Calculations on ordered LaGa₀.₅Al₃.₅ [P4mm] with DFT (r2SCAN) yield a DOS within ~0.4 eV of E_F of 0.443 states/eV per atom.

With optPBE-vdW, we obtain for a neutral silver antisite on the indium site in Pd₂AgCuIn [R3m] (35-atom supercell, referenced to the pure elements) (remark: doubtful: it includes the strain energy of another functional's geometry) a defect formation enthalpy ΔH_f of -0.56 eV.

With optB88-vdW, we obtain for I substituting for Te in AuSbTe2 [Cmmm] (1 in 16) a DOS within ~0.4 eV of E_F of 0.475 states/eV per atom.

With HSE06+D3, we obtain for a sheet of InSnSe3 [P-31m] (1 layer) a calculated E_g^dir of 1.854 eV.

With DFT (r2SCAN), we obtain for Ni₆CuAgSnPb₁₁ [Pm] an average distance d_avg from Cu to the 2 nearest atoms of 2.582 Å and an average distance d_avg from Ag to the 2 nearest atoms of 2.657 Å.

With HISS, we obtain for a neutral oxygen vacancy (site 3 of 4) in Ti₃GeO₈ [P2] (supercell of 24 atoms) a calculated widest band gap in the vicinity of the Fermi level of 3.269 eV and a calculated occupied-unoccupied gap of 3.269 eV.

With BEEF-vdW, we obtain for Mg₃Pb₃Cu₄In₄ [C2/m] a calculated band gap of 0.00 eV.

Calculations on a free-standing 2D crystal of RhPoBr [C2/m] (N = 2 layers) with optB88-vdW yield an E_vac − E_CBM of 4.29 eV.